We ran DFT-PBEsol on CdZn4Se4Te (Imm2) and found that its shear modulus (VRH average) is 23.84 GPa, its E_Hill is 63.03 GPa, its ν_VRH is 0.322, its longitudinal sound velocity v_l (polycrystalline) is 4.044 km s⁻¹ and its polycrystalline transverse sound velocity is 2.074 km s⁻¹.
We ran DFT-HSE06 on LuPtAl (Pnma) (remark: doubtful: it includes the strain energy of another functional's geometry) and found that its E_f is -1.30 eV/atom.